Task: estimate the DFT-PBEsol result for α-ThSi2-type lanthanum digermanide (I4<sub>1</sub>/amd, no. 141) (DFT-r2SCAN optimised crystal structure).
Answer: ballistic conductance per unit area across the (001) plane 0.413 ×10¹⁵ S/m², ballistic conductance per unit area across the (100) plane 0.353 ×10¹⁵ S/m², ballistic conductance per unit area across the (110) plane 0.377 ×10¹⁵ S/m², ballistic conductance per unit area across the (101) plane 0.365 ×10¹⁵ S/m² and ballistic conductance per unit area across the (111) plane 0.382 ×10¹⁵ S/m²

Q: What does optB88-vdW//r2SCAN+rVV10 give for tetrakis(dimethylamido)hafnium adsorbed on a full inhibitor layer of methoxytrimethylsilane (bound by SiMe3(OMe) → SiC4H11O* + ½ H2; 2.7 per nm²) on clean W(110) surface (1.48 nm² supercell) (remark: not checked against measurements)?
A: The adsorption energy of the intact molecule, negative when bound is -0.80 eV.

Q: What does B3LYP-D4/C-PCM give for the cleavage of the Si–N bond in the silicon nitride model cluster Si(NHSiH<sub>3</sub>)<sub>3</sub>-NH<sub>2</sub> by aqueous OH⁻ in the presence of N(CH<sub>3</sub>)<sub>4</sub>⁺ (microsolvated by 3 additional H2O, c(preassociated etchant) = 1 mol/L, associative path) (remark: this method missed its lab check; ωB97M-V's Si-N barriers are far below those from measured etch rates)?
A: The free energy difference at 25 °C between the two points that fix the ωB97M-V barrier (upper minus lower) is 58.6 kJ/mol.

Q: What does B3LYP-D4/C-PCM with no outer waters give for [VO(C<sub>6</sub>H<sub>5</sub>O<sub>2</sub>)(OH)<sub>2</sub>](aq) (tetrahedral, singlet, ligand bound by 1 phenolic O, protonated at phenolic O; ligand, in any protonation state: catecholate)?
A: The harmonic frequency of the highest-energy normal mode is 3771 cm^-1.

Task: estimate the CCSD(T)//ωB97X-D3(BJ) result for the gas-phase dissociative ionization e⁻ + Ni(OMe)2 → Ni(OMe) + OCH3⁺ (rearranged) + 2 e⁻ (remark: not checked against measurements; spin-contaminated).
Answer: thermochemical threshold E<sub>th</sub>(0 K) 11.07 eV

Q: What does DFT (LDA) give for scandium-doped wurtzite GaN (16.7% of cation sites) ((0001)-oriented film at +2% epitaxial strain, biaxial, one Ga<sub>40</sub>Sc<sub>8</sub>N<sub>48</sub> special quasirandom structure, uniform switching through the hexagonal layered (h-BN-type) phase)?
A: The spontaneous polarization P<sub>s</sub> (half the switched charge along c) is 119.5 μC/cm2.

Q: What does DFT-PBEsol give for perovskite SrTiO3 with 1 La for Sr and 1 Sc for Ti in 8 formula units (one quasi-random cell, stress-free, space group R3, pseudocubic axes a ≤ b ≤ c) (remark: not checked against measurements; omits the quantum motion that keeps real SrTiO3 non-polar; includes local shifts around the defects)?
A: The mean Ti polar displacement ⟨u<sub>a</sub>⟩ is 0.062 angstrom, the mean polar off-centring of titanium along the b axis is 0.062 angstrom and the average polar displacement of Ti along c is 0.062 angstrom.

Task: estimate the a collision-limit estimate on ωB97M-V//PBE0-D3(BJ) result for the gas-phase reaction Ru(EtCp)Et(CO)2 → Ru(EtCp)(CO)2 + Et (remark: not checked against measurements).
Answer: log10 of the upper limit to the high-pressure-limit rate constant (s⁻¹) at 200 °C -3.4, log10 of the upper limit to the high-pressure-limit rate constant (s⁻¹) at 300 °C 0.7 and log10 of the upper limit to the high-pressure-limit rate constant (s⁻¹) at 400 °C 3.7